Computed values

LuPdAl (P-62m), (10-10) surface, 6.2 Å film by HSE06 (remark: doubtful: it includes the strain energy of another functional's geometry) → surface energy 1.59 J/m2
Ni9W4(10-11) surface (No. 166), film thickness 11.8 Å by r²SCAN+rVV10 (remark: doubtful: it includes the strain energy of another functional's geometry) → surface energy 3.16 J/m2
Zn5Pd4Rh(101) surface (No. 123), film thickness 11.9 Å by HSE06 (remark: doubtful: it includes the strain energy of another functional's geometry) → surface energy 1.72 J/m2
Ti5Si (R32), (10-10) surface, 7.2 Å film by MACE-MPA-0 (machine-learned potential) → surface energy 1.80 J/m2
NbAuAl (P-6m2), (11-20) surface, 6.6 Å film by LDA (remark: doubtful: it includes the strain energy of another functional's geometry) → surface energy 2.18 J/m2
Mg3ZnAl (C2/m), (110) surface, 16.7 Å film by r2SCAN → surface energy 0.77 J/m2
Sr2Sb2Te(101) surface (No. 139), film thickness 4.2 Å by r2SCAN → surface energy 0.36 J/m2
Sn2Ga3Au8(100) surface (No. 12), film thickness 13.4 Å by r2SCAN → surface energy 0.73 J/m2